Calculated properties

According to PET-MAD-S 1.6+D3(BJ) (machine-learned potential), CsHg2InSe4 (I222) has a heat of formation of -0.70 eV/atom. At the SCAN level, ordered Ge1.5Si1.5C (Pm, monoclinic) (remark: doubtful: it includes the strain energy of another functional's geometry) shows a heat of formation of 0.53 eV/atom. At the BEEF-vdW level, Fe2Rh8Zn2SnPb3 (I4/mmm) (remark: doubtful: it includes the strain energy of another functional's geometry) shows a heat of formation of -0.10 eV/atom. At the BLYP level, V3S4 (C2/m, monoclinic) shows a heat of formation of -1.02 eV/atom. At the LDA level, Ti2Co3NiAl10 (Amm2) (remark: doubtful: it includes the strain energy of another functional's geometry) shows a heat of formation of -0.56 eV/atom. According to LDA, FeNbP (Pnma, orthorhombic) has a heat of formation of -1.06 eV/atom. At the SOGGA level, MgSbAs (Cmc2_1, orthorhombic) (remark: doubtful: it includes the strain energy of another functional's geometry) shows a heat of formation of -0.16 eV/atom. According to AM05, TiCsSeS2 (P-1, triclinic) (remark: doubtful: it includes the strain energy of another functional's geometry) has a heat of formation of -1.32 eV/atom. According to r2SCAN, Hf2Ge (I4/mcm, tetragonal) has a heat of formation of -0.72 eV/atom. At the rVV10 level, IrSnS4 (P2/m) shows a heat of formation of -0.49 eV/atom. At the HSE06 level, CaMgLa2 (P4mm) (remark: doubtful: it includes the strain energy of another functional's geometry) shows a heat of formation of -0.03 eV/atom. According to r2SCAN, Sc2SbTe (P4/mmm) has a heat of formation of -1.25 eV/atom. At the HSE06 level, Ga3ZnY (I4mm, tetragonal) (remark: doubtful: it includes the strain energy of another functional's geometry) shows a heat of formation of -0.45 eV/atom. According to r2SCAN, Fr2Sb3 (Fmmm, orthorhombic) has a heat of formation of -0.47 eV/atom. According to PET-OMat-S (machine-learned potential), PdPt2Si2 (P4/mbm) has a heat of formation of -0.50 eV/atom. According to r2SCAN, chalcopyrite MgSiP2 has a heat of formation of -0.53 eV/atom. At the BLYP level, ScAl2Te4 (Imma) (remark: doubtful: it includes the strain energy of another functional's geometry) shows a heat of formation of -0.71 eV/atom. According to LDA, AlGaGeO5 (Cmc21) (remark: doubtful: it includes the strain energy of another functional's geometry) has a heat of formation of -2.43 eV/atom. According to PBEsol, Ag2SnS2Se (Cmc21) has a heat of formation of -0.22 eV/atom. According to r²SCAN+SOC, HgCs2F6 (Fm-3m, cubic) (remark: doubtful: it includes the strain energy of another functional's geometry) has a heat of formation of -1.97 eV/atom. At the PBEsol+D3 level, ordered Mg0.2Cd0.4Hg0.4S (Imm2, orthorhombic) (remark: doubtful: it includes the strain energy of another functional's geometry) shows a heat of formation of -0.69 eV/atom. According to r2SCAN, Sn7CdO8 (Amm2, orthorhombic) (remark: doubtful: it includes the strain energy of another functional's geometry) has a heat of formation of -1.31 eV/atom. At the AM05 level, Ga2V8C3N3 (P-3m1, trigonal) (remark: doubtful: it includes the strain energy of another functional's geometry) shows a heat of formation of -0.80 eV/atom. According to PBEsol, ordered Sn0.5Ge3.5C (I-4m2, tetragonal) has a heat of formation of 0.53 eV/atom.